Computed values

When a 2D sheet of PtTa$_2$S$_2$Se$_4$ is calculated with LDA, the electron work function is 5.48 eV.

When orthorhombic VPd [#62] is calculated with SevenNet-l3i5 (machine-learned potential), the cell volume per atom is 14.4 Å³/atom.